First-principles data

| formula | space group | case | theory | remark | result | experimental value |
|---|---|---|---|---|---|---|
| Mo6N3Os7Pt2(001) surface | Cm | slab: large | DFT (r2SCAN) | - | r²SCAN ΔE_ads(N) -0.99 eV; r²SCAN ΔE_ads(O) 0.04 eV; r2SCAN-calculated ΔΔE_ads(N − O) -1.02 eV | - |
| SrThSc2IrGeN | P4/nmm | - | DFT (r2SCAN) | - | ρ_calc 7.68 g/cm^3; cohesive energy of the solid 5.73 eV atom⁻¹; N(E_F) 0.31 per eV per atom | - |
| MoSe16TaTi2Zr4 | C2/m | - | hybrid DFT (HSE06) | - | calculated band gap 0.4 eV | - |
| MgN4Ta2Ti | P-3m1 | - | DFT (r2SCAN) | - | formation energy -1.5 eV atom⁻¹ | - |
| cubic double perovskite barium zinc tungstate | - | - | hybrid DFT (HSE06) | - | calculated band gap 4.6 eV | - |
| CuGaO6Sc2Zn | R3m | - | DFT (r2SCAN) | - | ρ_calc 4.92 g/cm^3; energy relative to competing phases 31 meV/atom; cohesive energy of the solid 5.61 eV atom⁻¹ | - |
| INi2Pr2(0001) surface | P63/mmc | - | RPBE | - | ΔE_O (RPBE) -2.04 eV; ΔE_C (RPBE) 2.55 eV; DFT-RPBE ΔΔE_ads(C − O) 4.59 eV | - |
| Pt8Sn5Th10 | Fmm2 | - | DFT (r2SCAN) | the magnetic order is undecided | maximum local magnetic moment 0.05 Bohr magnetons; volume magnetization μ_0M 0.01 T; absolute spin polarisation at the Fermi level 1 %; energy gain of the FM state over the most stable alternative spin configuration 1 meV per magnetic atom | - |
| ZnGa2SiAs4 | I-42m | - | DFT (r2SCAN) | - | formation energy -0.4 eV atom⁻¹ | - |
| BaGeSiO5 | Pna21 | carriers: electrons | hybrid DFT (HSE06) | - | minimum direct CB1–CB2 splitting near the CBM (HSE06, up to 5 eV) 0.70 eV | - |
| Ag2GeS4Sr(100) surface | I-42m | - | r2SCAN+rVV10 | - | surface energy σ 0.5 J m-2 | - |
| DyS2Tl(0001) surface | R-3m | - | r2SCAN+rVV10 | 4f levels left out | ionization potential (IP) 4.5 eV | - |
| Al2Ni4O25Ti9 | P21/m | - | r2SCAN+U | - | elastic shear modulus 79 GPa; modulus of elasticity 208 GPa | - |
| AlCs3F12Sc2 | P-1 | - | DFT (r2SCAN) | - | formation energy -3.8 eV atom⁻¹ | - |
| magnesium metasilicate (MgSiO3) | C2/m | - | DFT (PBEsol) | - | elastic shear modulus 84 GPa; modulus of elasticity 208 GPa | MgSiO3 (perovskite, Pnma): shear modulus 185 GPa (298 K); MgSiO3 (phase not stated): Young's modulus 90 GPa (ceramic) |
| Ir2Cu2Au2Be2Al | I4/mmm | - | DFT (r2SCAN) | - | atomic volume 13 A^3/atom | - |
| Mo2Nb2O14W | C2/m | - | r2SCAN+rVV10 | - | ρ_calc 4.79 g/cm^3; cohesive energy of the solid 6.30 eV atom⁻¹ | - |
| HfO6Rb4 | P21212 | - | HSEsol | - | atomic volume 19 A^3/atom | - |
| Li3NbSe4 | Pna21 | (010) surface | DFT (r2SCAN) | - | surface energy σ 0.2 J m-2 | - |
| Mg3O4Zn | I4/mmm | carriers: holes | hybrid DFT (HSE06) | - | m_h* in the lightest direction (HSE06) 0.55 m_e; assured valence-band density of states effective mass at the HSE06 level 2.66 m_e; valence band complexity factor N_v*K* from HSE06 7.3; assured valence-band Fermi surface complexity factor N_v*K* from HSE06 6.0; smallest HSE06 direct gap between the top two valence bands near the band edge 0.74 eV | - |
| Cl10Cr2F2KTl3V2(1-10) surface | P1 | - | DFT (r2SCAN) | - | surface energy σ 0.1 J m-2 | - |
| α-Bi2O5Se | Aem2 | - | r2SCAN+rVV10 | - | calculated band gap 3.3 eV | - |
| RhTe8Y9(2-1-16) surface | R-3 | - | DFT (r2SCAN) | - | r2SCAN molecular adsorption energy of H2 -0.23 eV | - |
| In2O2(CO3) | Pbam | - | DFT (r2SCAN) | - | calculated band gap 2.4 eV | - |